DFT results

RPBE on rescaled rev-vdW-DF2 geometries predicts that substitutional Ge on one Al site 4.0 Å below the Al-terminated Al$_{3}$Ti(110) surface (remark: the same calculation in rev-vdW-DF2 missed its lab check on pure metals) has a reaction energy ΔE for host + Ge(s) → Ge-substituted host + Al(s) of -0.14 eV.
RPBE on rescaled rev-vdW-DF2 geometries gives substitutional Hf on one Si site 4.4 Å below the Si-terminated C54-TiSi$_{2}$(111) surface (axes a < b < c) (remark: the same calculation in rev-vdW-DF2 missed its lab check on pure metals; the clean surface is partly reconstructed) a reaction energy ΔE for host + Hf(s) → Hf-substituted host + Si(s) of 1.22 eV.
r2SCAN+rVV10 on rescaled rev-vdW-DF2 geometries predicts that substitutional Ag on one Al site 5.8 Å below the Al-terminated RuAl(100) surface (remark: the same calculation in rev-vdW-DF2 missed its lab check on pure metals) has a reaction energy ΔE for host + Ag(s) → Ag-substituted host + Al(s) of 3.71 eV.
RPBE on rescaled rev-vdW-DF2 geometries gives C in place of one N atom 4.3 Å below the TiN(100) surface (remark: the same calculation in rev-vdW-DF2 missed its lab check on pure metals) a substitution energy (C taken from gaseous CH4 minus 2 H2, N returned to gaseous NH3 minus 3/2 H2) of 1.68 eV.
r2SCAN+rVV10 on rescaled rev-vdW-DF2 geometries gives N in place of one W atom 4.6 Å below the W(100) surface (N relaxes off the site) (remark: the same calculation in rev-vdW-DF2 missed its lab check on pure metals) a substitution energy of N for W (N referenced to gas-phase NH$_{3}$ minus 3/2 H$_{2}$, W to solid W) of 3.29 eV.
r2SCAN+rVV10 on rescaled rev-vdW-DF2 geometries predicts that stepped Rh(211) with one Rh atom at a depth of 4.5 Å replaced by Al (remark: the same calculation in rev-vdW-DF2 missed its lab check on pure metals; the slab may have a lower magnetic state) has a reaction energy ΔE for host + Al(s) → Al-substituted host + Rh(s) of -1.74 eV.
BEEF-vdW on rescaled rev-vdW-DF2 geometries gives one Ag dopant at a first-layer Ru lattice site of the Ru(0001) slab (remark: the same calculation in rev-vdW-DF2 missed its lab check on pure metals) a reaction energy ΔE for host + Ag(s) → Ag-substituted host + Ru(s) of 0.14 eV and an energy of segregation from the corresponding site 4.2 Å deep to this site (negative if favorable) of -1.63 eV.
RPBE on rescaled rev-vdW-DF2 geometries gives Mg in place of one Cu atom 4.1 Å below the Cu(111) surface (remark: the same calculation in rev-vdW-DF2 missed its lab check on pure metals) a reaction energy ΔE for host + Mg(s) → Mg-substituted host + Cu(s) of -0.09 eV.
RPBE on rescaled rev-vdW-DF2 geometries gives Mg in place of one Mo atom 5.0 Å below the Si-terminated tetragonal MoSi2(112) surface (remark: the same calculation in rev-vdW-DF2 missed its lab check on pure metals) a reaction energy ΔE for host + Mg(s) → Mg-substituted host + Mo(s) of 2.92 eV.
r2SCAN predicts that substitutional W on the Ti site in amorphous TiSi (mean over sites) (remark: not checked against measurements; a learned potential made the glass) has a site-substitution energy against elemental bulk W and Ti of 1.26 eV.
RPBE on rescaled rev-vdW-DF2 geometries gives a single silicon solute atom on a substitutional site 4.6 Å below the (111) surface of platinum (remark: the same calculation in rev-vdW-DF2 missed its lab check on pure metals) a reaction energy ΔE for host + Si(s) → Si-substituted host + Pt(s) of -1.34 eV.
rev-vdW-DF2 gives a single bromine solute atom on a substitutional site 3.8 Å below the (100) surface of iridium (remark: this method missed its lab check on pure metals; the real surface reconstructs, unlike this one) a substitution energy of Br for Ir (Br referenced to gas-phase HBr minus ½ H$_{2}$, Ir to solid Ir) of 4.68 eV.